Compound; Space group; System; Theory; Remark; Shortest Sn–O separation, defect charge +3 [Å]; Magnitude of the Sn displacement from its lattice site for defect charge +3 [Å]
ferroelectric LiTaO3; R3c; Sn_Ta defect; DFT (r2SCAN); this charge state isn't settled; 1.94; 0.31